Calculated properties

Calculations on an ordered monolayer of the amine C4H11N (R-NH2 → RNH2*, R = butyl) on clean Cu(100) (surface density 4.51 molecules per nm², 2 in each cell) with rev-vdW-DF2 (remark: this kind of calculation missed its lab check; such tilts were far too large; not every molecule is bonded to the surface) yield an average angle between the molecular tails and the surface normal of 35 deg.